Simulation summary

r2SCAN predicts that an O atom (bonded to 3 In at 2.09 to 2.14 Å) in a-In–Ga–Zn–O with cation ratio In:Ga:Zn = 3:1:1 (quenched structure 4, no defects) (remark: such values missed their lab check; a learned potential made the glass) has a quadrupole coupling C_Q of ¹⁷O of 5.66 MHz and a field-gradient asymmetry η of 0.49.